Calculated properties

ωB97M-V/SMD//B3LYP-D4 with no outer waters predicts that the water-solvated [Ce(HO₂)₃(H₂O)₃] complex (roughly tricapped trigonal prismatic, doublet, ligand bound by 3 O and 3 OH, protonated at coordinated O ×3; ligand, in any protonation state: peroxide) has a lowest Wiberg bond order from Ce to the ligand's O of 0.52, a highest Wiberg bond order from Ce to the ligand's O of 0.54, a lowest Wiberg bond order from Ce to the ligand's OH of 0.24, a highest Wiberg bond order from Ce to the ligand's OH of 0.25, a minimum cerium–water Wiberg bond index of 0.25 and a highest Wiberg bond index (WBI) between Ce and a coordinated water molecule of 0.26.
ωB97M-V/SMD//B3LYP-D4 with no outer waters gives aqueous [Ce(NO3)(OH)(H2O)6]⁺ (distorted tricapped trigonal prismatic, doublet, ligand bound by 2 O; ligand, in any protonation state: nitrate) a lowest Wiberg bond order from Ce to the ligand's O of 0.17, a highest Wiberg bond order from Ce to the ligand's O of 0.22, a Ce–OH Wiberg bond index of 0.83, a minimum cerium–water Wiberg bond index of 0.24 and a highest Wiberg bond index (WBI) between Ce and a coordinated water molecule of 0.28.